{"formula": "Pb3Zn3(TeO6)(PO4)2", "sg": "P321", "xc": "r2SCAN+rVV10", "magnetic moment per atom [Bohr magnetons per atom]": 0.00}
{"formula": "Li2CdGe", "sg": "Fm-3m", "xc": "r2SCAN", "magnetic moment per atom [Bohr magnetons per atom]": 0.00}
{"formula": "Ag3BaTa3O10", "sg": "Fmm2", "xc": "PBE", "magnetic moment per atom [Bohr magnetons per atom]": 0.00}
{"formula": "OsCsTeO6", "sg": "P4_122, no. 91", "xc": "r2SCAN+rVV10", "magnetic moment per atom [Bohr magnetons per atom]": 0.33}
{"formula": "CoScSi", "sg": "P6_3/mmc, no. 194", "xc": "r2SCAN", "magnetic moment per atom [Bohr magnetons per atom]": 0.00}
{"formula": "Co7Hf4Ge6", "sg": "Im-3m, no. 229", "xc": "PBE", "magnetic moment per atom [Bohr magnetons per atom]": 0.00}
{"formula": "tin dibromide", "sg": "I4_1/amd, no. 141", "xc": "r2SCAN+rVV10", "magnetic moment per atom [Bohr magnetons per atom]": 0.00}
{"formula": "Nd2MgGe2", "sg": "P4/mbm", "xc": "PBE", "remark": "4f moments left out", "magnetic moment per atom [Bohr magnetons per atom]": 0.00}
{"formula": "Pb3SnSb2Te4", "sg": "R-3m", "xc": "r2SCAN+rVV10", "magnetic moment per atom [Bohr magnetons per atom]": 0.00}
{"formula": "Cs2PbBrF5", "sg": "I4mm", "xc": "r2SCAN+rVV10", "magnetic moment per atom [Bohr magnetons per atom]": 0.00}
{"formula": "BiCaS2I", "sg": "C2/m, no. 12", "xc": "vdW-DF-cx", "magnetic moment per atom [Bohr magnetons per atom]": 0.00}
{"formula": "HgF3", "sg": "Cmmm, no. 65", "xc": "r2SCAN", "magnetic moment per atom [Bohr magnetons per atom]": 0.00}
{"formula": "Hg2P2Se6", "sg": "C2/c, no. 15", "xc": "r2SCAN", "magnetic moment per atom [Bohr magnetons per atom]": 0.00}
{"formula": "MoBr2Cl4", "sg": "P-1, no. 2", "xc": "HSEsol", "magnetic moment per atom [Bohr magnetons per atom]": 0.00}
{"formula": "LiCu3V4O12", "sg": "R3", "xc": "r2SCAN", "magnetic moment per atom [Bohr magnetons per atom]": 0.00}
{"formula": "CoTlF6", "sg": "Fm-3m, no. 225", "xc": "HSE06", "magnetic moment per atom [Bohr magnetons per atom]": 0.00}